First-principles data

Cr9Na2O19 in C2/m, no. 12 | PBE+U | magnetic moment per atom: 0.60 μB/atom
L12 PtNi3 in Pm-3m, no. 221 | DFT (PBE) | magnetic moment per atom: 0.61 μB/atom [lab value: saturation moment per atom 0.38 μB (Cu3Au type (L1_2), ordered, annealed, ordered; extrapolated to 0 K)]
FeMn3La4Si4 in Pmm2, no. 25, (001) plane strained biaxially by +3%, remaining dimensions unchanged | LAK | magnetic moment per atom: 0.92 μB/atom
PrH3O3 in P63/m | DFT (PBE) | magnetic moment per atom: 0.29 μB/atom
Ni3Pd2CoFe2 in Pmm2, no. 25 | DFT (PBE) | magnetic moment per atom: 1.29 μB/atom
β-MnO2 in P42/mnm, +2.4% biaxial strain in the (001) plane | DFT (PBEsol) | magnetic moment per atom: 0.00 μB/atom
CuCo2 in I4/mcm, no. 140 | DFT (PBE) | magnetic moment per atom: 1.18 μB/atom
B2 CoZr | DFT (PBE) | magnetic moment per atom: 0.46 μB/atom